TASK predicts that V_O + H near the interface of a-SiO2 on a-InGaZnO4 (z = 0.8 Å into amorphous InGaZnO4, with z = 0 at interface 1) (remark: one site in one model; shallow levels aren't counted; the passivant doesn't stay bonded at the defect; includes a wider rearrangement of the stack) has a stable charge with the Fermi level at the VBM of amorphous InGaZnO4 of 3 e and a stable charge with the Fermi level at the CBM of amorphous InGaZnO4 of 1 e.

TASK predicts that an O vacancy with extra NH, near the a-Al2O3/a-InGaZnO4 interface (z = 0.6 Å into amorphous Al2O3, with z = 0 at interface 1) (remark: one site in one model; shallow levels aren't counted; the passivant doesn't stay bonded at the defect) has a stable charge with the Fermi level at the VBM of amorphous InGaZnO4 of 1 e and a stable charge with the Fermi level at the CBM of amorphous InGaZnO4 of 0.00 e.